First-principles data

Calculations on C6H4O4N2 [P21/c] with HSE yield a calculated band gap of 3.49 eV. Calculations on Ag₂Ba₃S₄ [C2/m, no. 12] with r²SCAN yield a net magnetic moment of 0.00 μB per atom. Calculations on the (100) surface of Fe3Rh4Si [I4/mmm] with r²SCAN yield a surface energy of 2.14 J/m². With the study of doping limits (r²SCAN+rVV10, against HSE06's band edges), we obtain for Th₂K₂Se₅ [Cmce, no. 64] a n-type doping limit below the conduction-band bottom of -0.83 eV. Calculations on Al₃Se₄ [R3̄m, no. 166] with r²SCAN+rVV10 yield a shear modulus of 23 GPa and a Young's modulus of 59 GPa. Calculations on Al₂MgS₄ [Fd3̄m, no. 227] with r²SCAN yield a density of 2.60 g/cm³, an energy above competing phases of 19 meV/atom and a cohesive energy of 4.34 eV/atom. Calculations on ZnKAs(0001) [P6₃/mmc, no. 194] with the study of adsorption in HSE06 (starting from r²SCAN's structures) (remark: at this coverage) yield an adsorption energy of H by HSE06 of 0.89 eV. With r²SCAN, we obtain for BaP₃ [C2/m, no. 12] a formation energy of -0.84 eV per atom. With r²SCAN, we obtain for Ca5P8 [C2/m] a bulk modulus of 56 GPa. Calculations on In₂CuAsTe₂ [I4̄m2, no. 119] (temperature: 300) with Boltzmann equation in r²SCAN yield a mean width of the phonons, as a share of their frequency, at 300 K by the Boltzmann equation in r2SCAN of 1.25 % and a share of the lattice thermal conductivity that is tunnelling between modes at 300 K by the Boltzmann equation in r2SCAN of 0.78 %. Calculations on Mg₂GeS₄ [Pnma, no. 62] with r²SCAN yield a shear modulus of 32 GPa and a Young's modulus of 81 GPa. Calculations on a neutral V_Te center in InLa₃Te₂ [Immm, no. 71] with r²SCAN+rVV10 yield a change of the net moment by a vacancy of 0.00 μB.